{"formula": "a single Zn adatom at an A step (with a square microfacet) of Al(111)", "xc": "transition-state theory on RPBE with r2SCAN+rVV10's prefactor", "remark": "the same calculation in r2SCAN+rVV10 missed its lab check on barriers", "rate per path of hopping along the step's foot (25 °C) [s⁻¹]": 1.5e+08, "rate per path of hopping along the step's foot (100 °C) [s⁻¹]": 1.2e+09, "rate per path of hopping along the step's foot (250 °C) [s⁻¹]": 1.2e+10, "rate per path of hopping along the step's foot (400 °C) [s⁻¹]": 4.3e+10}
{"formula": "a single Zn adatom at an A step (with a square microfacet) of Co(0001)", "xc": "transition-state theory on r2SCAN+rVV10 with RPBE's prefactor", "remark": "this method missed its lab check on barriers; only a scale, as the barrier is under 3 kT", "rate per path of hopping along the step's foot (400 °C) [s⁻¹]": 2.1e+11}
{"formula": "stepped Ni(100) surface with a single Fe adatom at a close-packed step", "xc": "transition-state theory on RPBE", "remark": "the same calculation in r2SCAN+rVV10 missed its lab check on barriers", "rate per path of hopping along the step's foot (25 °C) [s⁻¹]": 480000, "rate per path of hopping along the step's foot (100 °C) [s⁻¹]": 1.2e+07, "rate per path of hopping along the step's foot (250 °C) [s⁻¹]": 4.7e+08, "rate per path of hopping along the step's foot (400 °C) [s⁻¹]": 3.5e+09}
{"formula": "a single Ti adatom at a close-packed step of Pt(100)", "xc": "transition-state theory on r2SCAN+rVV10", "remark": "this method missed its lab check on barriers; the adatom is metastable, as it's lower once it enters or rearranges the surface", "rate per path of hopping along the step's foot (25 °C) [s⁻¹]": 0.00049, "rate per path of hopping along the step's foot (100 °C) [s⁻¹]": 0.84, "rate per path of hopping along the step's foot (250 °C) [s⁻¹]": 4100, "rate per path of hopping along the step's foot (400 °C) [s⁻¹]": 450000}
{"formula": "isolated Al adatom at the A step of stepped Re(0001) (square microfacet)", "xc": "transition-state theory on r2SCAN+rVV10", "remark": "this method missed its lab check on barriers", "rate per path of hopping along the step's foot (25 °C) [s⁻¹]": 230, "rate per path of hopping along the step's foot (100 °C) [s⁻¹]": 29000, "rate per path of hopping along the step's foot (250 °C) [s⁻¹]": 7.2e+06, "rate per path of hopping along the step's foot (400 °C) [s⁻¹]": 1.5e+08}
{"formula": "stepped Au(100) surface with a single Cr adatom at a close-packed step", "xc": "transition-state theory on PBEsol with r2SCAN+rVV10's prefactor", "remark": "the same calculation in r2SCAN+rVV10 missed its lab check on barriers", "rate per path of hopping along the step's foot (25 °C) [s⁻¹]": 16000, "rate per path of hopping along the step's foot (100 °C) [s⁻¹]": 780000, "rate per path of hopping along the step's foot (250 °C) [s⁻¹]": 6.7e+07, "rate per path of hopping along the step's foot (400 °C) [s⁻¹]": 7.9e+08}
{"formula": "one adsorbed bismuth atom at a step with a triangular microfacet (B type) on the (111) surface of silver", "xc": "transition-state theory on RPBE with r2SCAN+rVV10's prefactor", "remark": "the same calculation in r2SCAN+rVV10 missed its lab check on barriers", "rate per path of hopping along the step's foot (25 °C) [s⁻¹]": 3.3e+06, "rate per path of hopping along the step's foot (100 °C) [s⁻¹]": 4.3e+07, "rate per path of hopping along the step's foot (250 °C) [s⁻¹]": 7.9e+08, "rate per path of hopping along the step's foot (400 °C) [s⁻¹]": 4e+09}
{"formula": "a single Co adatom at a B step (with a triangular microfacet) of Ti(0001)", "xc": "transition-state theory on PBEsol", "remark": "the same calculation in r2SCAN+rVV10 missed its lab check on barriers; the prefactor is assumed, and may be tenfold off", "rate per path of hopping along the step's foot (25 °C) [s⁻¹]": 8.1e+09, "rate per path of hopping along the step's foot (100 °C) [s⁻¹]": 2.7e+10, "rate per path of hopping along the step's foot (250 °C) [s⁻¹]": 1e+11}
{"formula": "a single Au adatom at a B step (with a triangular microfacet) of Rh(111)", "xc": "transition-state theory on PBEsol", "remark": "the same calculation in r2SCAN+rVV10 missed its lab check on barriers", "rate per path of hopping along the step's foot (25 °C) [s⁻¹]": 170, "rate per path of hopping along the step's foot (100 °C) [s⁻¹]": 17000, "rate per path of hopping along the step's foot (250 °C) [s⁻¹]": 3.3e+06, "rate per path of hopping along the step's foot (400 °C) [s⁻¹]": 6.1e+07}
{"formula": "a single Bi adatom at an A step (with a square microfacet) of Os(0001)", "xc": "transition-state theory on r2SCAN+rVV10", "remark": "this method missed its lab check on barriers", "rate per path of hopping along the step's foot (25 °C) [s⁻¹]": 280, "rate per path of hopping along the step's foot (100 °C) [s⁻¹]": 27000, "rate per path of hopping along the step's foot (250 °C) [s⁻¹]": 5.2e+06, "rate per path of hopping along the step's foot (400 °C) [s⁻¹]": 9.5e+07}
{"formula": "stepped Ir(100) surface with a single Sn adatom at a close-packed step", "xc": "transition-state theory on r2SCAN+rVV10", "remark": "this method missed its lab check on barriers", "rate per path of hopping along the step's foot (25 °C) [s⁻¹]": 690, "rate per path of hopping along the step's foot (100 °C) [s⁻¹]": 61000, "rate per path of hopping along the step's foot (250 °C) [s⁻¹]": 9.9e+06, "rate per path of hopping along the step's foot (400 °C) [s⁻¹]": 1.7e+08}
{"formula": "one adsorbed titanium atom at a step with a triangular microfacet (B type) on the (111) surface of palladium", "xc": "transition-state theory on PBEsol", "remark": "the same calculation in r2SCAN+rVV10 missed its lab check on barriers; the adatom is metastable, as it's lower once it enters or rearranges the surface; the program warned about an electronic state", "rate per path of hopping along the step's foot (25 °C) [s⁻¹]": 1.8e+08, "rate per path of hopping along the step's foot (100 °C) [s⁻¹]": 1.2e+09, "rate per path of hopping along the step's foot (250 °C) [s⁻¹]": 1e+10, "rate per path of hopping along the step's foot (400 °C) [s⁻¹]": 3.4e+10}
{"formula": "stepped Ta(110) surface with a single Mn adatom at a close-packed step", "xc": "transition-state theory on r2SCAN+rVV10 with PBEsol's prefactor", "remark": "this method missed its lab check on barriers; functionals disagree on its spin; the slab's magnetism may be an artefact", "rate per path of hopping along the step's foot (25 °C) [s⁻¹]": 3.7e+07, "rate per path of hopping along the step's foot (100 °C) [s⁻¹]": 3.7e+08, "rate per path of hopping along the step's foot (250 °C) [s⁻¹]": 5.1e+09, "rate per path of hopping along the step's foot (400 °C) [s⁻¹]": 2.2e+10}